formula & symmetry & case & theory & remark & result \\
\hline
rock-salt MgSe & - & - & DFT-PBEsol & - & cell volume per atom 20 Å3/atom \\
ZrTiN2I2 & Pmm2 & -1.6% uniaxial strain along [100] & PBE+D3(BJ) & - & calculated energy band gap 0.3 eV \\
BaSrHfPbO₆ & F-43m & in the unit cell of BaSrHfTiO₆ & DFT-PBEsol & doubtful & hole effective mass (harmonic mean over directions) 0.607 m_e \\
Ga₃P₂As & I-4m2 & - & revPBE & - & calculated lowest direct bandgap 0.913 eV \\
Na₂CrGe₃O₉ & P1 & - & DFT-r2SCAN & - & maximum site-projected spin moment 2.110 μB \\
AuIn₂ intermetallic & Fm-3m & - & DFT-PBE & - & K_0 53 GPa \\
monoclinic ZrO2 & P21/c & -1.6% biaxial strain in the (010) plane & rev-vdW-DF2 & doubtful & m_e* 1.24 m_e \\
SbScS₂Te & Imm2 & - & DFT-PBE & - & lowest optical phonon frequency at Γ (imaginary shown as negative) -68.30 cm-1 \\